First-principles data

| Compound | Symmetry | System | Theory | Remark | Result |
|---|---|---|---|---|---|
| monoclinic hafnium oxide | - | vanadium atom occupying a Hf lattice site, charge -2, spin 3/2, about C1 symmetry, nucleus: V with 6 O at 2.04 to 2.29 Å, part of the defect and with the most spin | HSE06 | transition-metal guests' couplings missed their lab check; the orbital term is left out, and may be large | principal ⁵¹V hyperfine value (smallest in size) -136 MHz; principal ⁵¹V hyperfine value (middle in size) -148 MHz; principal ⁵¹V hyperfine value (largest in size) -155 MHz; core-polarization part of the isotropic ⁵¹V hyperfine coupling -227 MHz |
| amorphous In-Ga-Zn oxide (In:Ga:Zn = 2:3:1) | - | O atom (of a hydroxyl; neighbours In at 2.20 Å (which has 6 O), In at 2.22 Å (6 O); H at 0.974 Å; 0.97 Å from the defect) at interstitial H (charge +1; as a hydroxyl; nearest metals Ga at 2.6 Å, In at 2.7 Å, In at 2.7 Å, Zn at 3.2 Å and Ga at 3.2 Å), 1 eV broadening, energy scale calibrated to ZnO's measured peak | r2SCAN with a full core hole | not checked against measurements; a learned potential made the glass; includes a lasting rearrangement of the glass | peak cross-section of the O K-edge absorption (1st of 2 peaks) 1.33 Mb; peak cross-section of the O K-edge absorption (2nd of 2 peaks) 1.12 Mb |
| Mg/Sn co-substituted wurtzite AlN with cation-site fractions of 16.7% Mg and 16.7% Sn | - | 0 GPa, one Al₃₂Mg₈Sn₈N₄₈ quasirandom supercell, lowest of the unconstrained ferroelectric switching paths found, 48 formula units | LDA | not checked against measurements | switching barrier 73.8 meV per formula unit |
| reaction SiH₃N(CH₃)₂* → SiH₂N(CH₃)₂* + H* on Ru/Si-terminated CsCl-type RuSi(110) with 4.1 N(CH₃)₂ per nm² preadsorbed | - | surface cell area 0.97 nm² | rev-vdW-DF2 | this method missed its lab check on clean surfaces' barriers; the surface itself rearranges; the layer rearranges into a higher form than its reference, and a lower one may exist; a pose with a barely broken bond is lower; an adsorbed state may be short-lived; an earlier saddle may be higher | activation barrier from the adsorbed reactant 0.07 eV |
| the first transition state in the aqueous cleavage of the Si-Si bond of Si(SiH3)(OH)2-SiH3 (a cluster model of silicon) by F⁻ | - | 1 further explicit water, etchant at 1 mol/L, associative path; at this point: Si-F forms | B3LYP-D4/C-PCM | - | Si-Si distance (bond to the leaving group) 2.342 Å; magnitude of the imaginary frequency 59 cm-1; Si-F distance (forming bond) 2.293 Å; angle between the forming bond and the bond to the leaving group 74 degrees |
| OH adsorbate on the Ir(111) slab with a pre-existing adlayer of 1.9 Cp rings/nm² | - | surface cell area 1.61 nm² | rev-vdW-DF2 | this method missed its lab check on clean surfaces; the layer has a lower arrangement that the search missed | formation energy (against H2O(g) and H2(g)) 0.11 eV |
| gaseous TeO2 | - | name: tellurium dioxide | binary-encounter-Bethe (BEB) theory on G0W0 levels//ωB97X-D3(BJ) | this method missed its lab check | peak total electron-impact ionization cross section 7.63 Å² |
| alpha-alumina | - | Ni interstitial defect (Niᵢ), charge -1, spin 1/2, about C1 symmetry, nucleus: O with 3 Al at 1.81 to 1.94 Å and 1 Ni at 1.98 Å, 1.98 Å from the atom with the most spin | HSE06 | this charge is never the stable one | net p spin on the atom (in its PAW sphere) 0.048 electrons |
| TiN(111) capped by a complete NH layer occupying the next N layer's sites | - | reaction N-H* + Hf(NEtMe)4 → N-Hf(NEtMe)3* + HNEtMe (first ligand exchange), 0.93 nm² surface cell | r2SCAN+rVV10 | - | zero-point correction to the adsorption energy before reaction 0.00 eV; zero-point correction to the reaction energy (from the separated reactants to the separated products) 0.05 eV |
| biaxially strained (−3.0%) clean Ge(001)-(2×1) | - | neutral Sb atom on Ge's site, 1.20 nm² surface cell | HSE06-D3(BJ)//r2SCAN+rVV10 | r2SCAN+rVV10 missed its lab check; includes a rearrangement of the surface; the reference has a trapped carrier, so it depends on that one's depth | segregation energy from the ninth atomic layer to the top atomic layer (negative if favourable) -1.51 eV |
| luzonite-type Ga₃AlAs₄ | - | Pd atom occupying a Ga lattice site (Pd_Ga), ordered alloy, at the chemical-potential limit that minimizes the defect formation energy, μ_Pd = -0.75 eV and μ_Ga = -0.76 eV referenced to the elements | r2SCAN with HSE06 band edges | the defect may not keep this charge in a larger cell; not checked against measurements | formation energy with Fermi level at valence band top (charge +2) 2.30 eV |
| amorphous In-Ga-Zn oxide (In:Ga:Zn = 1:1:4) | - | H atom (neighbours Zn at 1.86 Å (which has 3 O), Zn at 1.90 Å (4 O), In at 1.90 Å (4 O); nearest O at 2.46 and 2.65 Å) at an O vacancy holding one H (charge +1; as H on metal; the missing O was bonded to 2 In and 2 Zn; nearest metals In at 1.9 Å, Zn at 2.0 Å, Zn at 2.2 Å, In at 3.0 Å and Ga at 3.0 Å) | HSE06 on r2SCAN geometries | such values missed their lab check, which had only other elements; a learned potential made the glass; the sign means little, as η is near 1 | quadrupole coupling C_Q of ²H 0.041 MHz; field-gradient asymmetry η 0.98 |
| bulk ScF₃ crystal | Pm-3m | etch reaction ScF3(s) + 3 H2O(g) → Sc(OH)3(g) + 3 HF(g) | ωB97M-V//r2SCAN+rVV10 | only r2SCAN+rVV10 has a lab check's verdict | overall reaction energy per atom removed 5.57 eV |
| clean Ge(111)-2×2 with adatoms | - | reaction H2S(g) → SH* + H* (dissociative adsorption; SH goes to the Ge adatom and H to the Ge rest atom) at an adatom and the nearest rest atom (bare Ge and bare Ge), 1.66 nm² cell | HSE06-D3(BJ)//r2SCAN+rVV10 | not checked against measurements | adsorption energy before reaction (negative if bound) -0.38 eV; reaction energy (from the separated reactants to the product) -1.24 eV |
| In-Ga-O in the amorphous phase (In:Ga at. ratio 1:5) | - | O atom (bonded to 1 In and 2 Ga at 1.85 to 2.14 Å), pristine structure from quench run 4 | r2SCAN | such values missed their lab check; a learned potential made the glass; the sign means little, as η is near 1 | quadrupole coupling C_Q of ¹⁷O 4.29 MHz; field-gradient asymmetry η 0.95 |
| interstitial H in non-crystalline In-La oxide of metal ratio In:La = 5:1 | - | q = -1, hydroxyl site: O coordinated by In (2.16 Å), In (2.20 Å), In (2.49 Å), next O 1.67 Å away from H | r2SCAN | a learned potential made the glass; this method's wavenumbers just missed their lab check | harmonic O-H stretch wavenumber 3179 cm-1; O-H bond length 0.990 Å; Bader charge of H 0.60 e |